First-principles data

Calculations on aluminum vacancy (V_Al) in the vicinity of the Al2O3/Al0.25Ga0.75N(0001) interface (interface 1: Ga-polar Al0.25Ga0.75N(0001) against Al2O3, site 0.8 Å into Al0.25Ga0.75N with 3 N and 1 O neighbours) with TASK (remark: one site in one model; one charge is only metastable; the defect moves or rebonds away from this site; includes a wider rearrangement of the stack; not converged with the cell's size; the same calculation in HSE06 missed its lab check) yield an Et − Ev (+4/+3), Al0.25Ga0.75N of -0.37 eV.
Calculations on a P_Si substituent at a Si dangling-bond site with three N back-bonds near the Si3N4/polar-Al0.25Ga0.75N interfaces (5.1 Å from the N-face Al0.25Ga0.75N (000-1) interface (interface 2) into the amorphous Si3N4) with TASK (remark: one site in one model; the glass itself may hold the carrier; the defect moves or rebonds away from this site; the same calculation in HSE06 missed its lab check) yield an Et − Ev (+2/0), Al0.25Ga0.75N of 0.99 eV.